Computed values

At the PBEsol level, atomic nitrogen adsorbed on the (111) surface of Ir (space group #225) (vicinal (332) face without reconstruction, 12.5 Å terraces separated by close-packed B ledges (triangular microfacets), one N per 8.1 Å of ledge, occupying an hcp hollow at the centre of the terrace and bonding to 3 terrace Ir) (remark: converged only to about 0.04 eV) shows a change in work function (Φ − Φ_clean) of 0.03 eV.
According to PBEsol, the Pb impurity on the (111) surface of Cu (space group #225) (surface: unreconstructed (557), step type: A, terrace width: 12.4 Å, step length per Pb: 7.6 Å, site: step-attached adatom) (remark: converged only to about 0.04 eV) has a change in work function (Φ − Φ_clean) of -0.12 eV.